Calculated properties

formula	space group	system	theory	remark	result
baddeleyite-type hafnia	-	technetium at the hafnium position, charge +3	r2SCAN	such values missed their lab check	defect-induced change in the 1s binding energy of one oxygen atom 2.3 Å from the center of the defect (initial-state model, relative to the perfect crystal) 0.73 eV; defect-induced change in the 1s binding energy of one oxygen atom 3.6 Å from the center of the defect (initial-state model, relative to the perfect crystal) 0.51 eV; defect-induced change in the 1s binding energy of one oxygen atom 4.3 Å from the center of the defect (initial-state model, relative to the perfect crystal) 0.81 eV
β-gallium(III) oxide	C2/m	mercury at the gallium position, charge -1, on the Ga site with 6 O at 1.94 to 2.07 Å	r2SCAN	such values missed their lab check	initial-state O 1s core-level binding-energy shift relative to the perfect crystal (single atom 2.2 Å from the defect center, lower value of the 2 inequivalent sites at that distance) -0.81 eV; initial-state ΔE_B(O 1s) w.r.t. perfect crystal (avg. of 2 atoms at r = 2.2 Å from defect center, higher-valued of 2 site types at this r) -0.67 eV; defect-induced change in the 1s binding energy of one oxygen atom 2.3 Å from the center of the defect (initial-state model, relative to the perfect crystal) -0.67 eV; initial-state O 1s core-level shift (CLS) in binding energy vs. pristine bulk, mean over 2 atoms 2.4 Å from the defect centre -0.71 eV; defect-induced change in the 1s binding energy of one oxygen atom 3.1 Å from the center of the defect (initial-state model, relative to the perfect crystal) 0.01 eV
zircon-type hafnium orthosilicate	-	titanium at the hafnium position neighboring a hafnium monovacancy, charge 0	r2SCAN	such values missed their lab check	defect-induced change in the 1s binding energy of one oxygen atom 2.9 Å from the center of the defect (initial-state model, relative to the perfect crystal) 2.50 eV; defect-induced change in the 1s binding energy of one oxygen atom 3.1 Å from the center of the defect (initial-state model, relative to the perfect crystal) 2.46 eV; initial-state O 1s core-level shift (CLS) in binding energy vs. pristine bulk, mean over 2 atoms 3.4 Å from the defect centre 0.04 eV; defect-induced change in the 1s binding energy of one oxygen atom 3.7 Å from the center of the defect (initial-state model, relative to the perfect crystal) -0.72 eV; defect-induced change in the 2p binding energy of one silicon atom 3.8 Å from the center of the defect (initial-state model, relative to the perfect crystal) -0.53 eV; defect-induced change in the 1s binding energy of one oxygen atom 3.8 Å from the center of the defect (initial-state model, relative to the perfect crystal) 0.33 eV
corundum (aluminum oxide)	-	hafnium at the aluminum position neighboring an aluminum monovacancy, charge -2	r2SCAN	such values missed their lab check	defect-induced change in the 1s binding energy of one oxygen atom 4.3 Å from the center of the defect (initial-state model, relative to the perfect crystal) -1.89 eV; initial-state O 1s core-level binding-energy shift relative to the perfect crystal (single atom 4.5 Å from the defect center, lower value of the 2 inequivalent sites at that distance) -1.89 eV; O 1s BE shift vs. defect-free bulk in the initial-state approximation (single atom 4.5 Å from the defect centre, higher-valued of 2 environments at this distance) -0.24 eV
HfZrO4 (HZO)	Pc	lanthanum at the zirconium position neighboring strontium at the hafnium position, polar orthorhombic phase, Hf and Zr in alternate (001) planes, charge -1	r2SCAN	such values missed their lab check	defect-induced change in the 1s binding energy of one oxygen atom 3.9 Å from the center of the defect (initial-state model, relative to the perfect crystal) -0.16 eV; average initial-state O 1s core-level shift (CLS, binding-energy scale) from pristine bulk for 2 atoms in the shell 4.1 Å from the defect center, lower in value of the shell's 2 environments -0.46 eV; O 1s BE shift vs. defect-free bulk in the initial-state approximation (single atom 4.1 Å from the defect centre, higher-valued of 2 environments at this distance) -0.38 eV
cubic Y2O3	Ia-3	Ca on Y's site next to Hf on Y's site, charge 0, on the Y site with 6 O at 2.25 to 2.33 Å and the Y site with 6 O at 2.28 Å	r2SCAN	such values missed their lab check	initial-state O 1s core-level binding-energy shift relative to the perfect crystal (single atom 1.4 Å from the defect center, lower value of the 2 inequivalent sites at that distance) 0.04 eV; O 1s BE shift vs. defect-free bulk in the initial-state approximation (single atom 1.4 Å from the defect centre, higher-valued of 2 environments at this distance) 0.17 eV; defect-induced change in the 1s binding energy of one oxygen atom 2.8 Å from the center of the defect (initial-state model, relative to the perfect crystal) -0.29 eV; initial-state O 1s core-level binding-energy shift relative to the perfect crystal (single atom 2.9 Å from the defect center, lower value of the 2 inequivalent sites at that distance) 0.23 eV; O 1s BE shift vs. defect-free bulk in the initial-state approximation (single atom 2.9 Å from the defect centre, higher-valued of 2 environments at this distance) 0.32 eV; defect-induced change in the 1s binding energy of one oxygen atom 3.1 Å from the center of the defect (initial-state model, relative to the perfect crystal) -0.30 eV
m-zirconium dioxide	-	germanium at the zirconium position neighboring yttrium at the zirconium position, charge -1	r2SCAN	such values missed their lab check	defect-induced change in the 1s binding energy of one oxygen atom 4.2 Å from the center of the defect (initial-state model, relative to the perfect crystal) -0.41 eV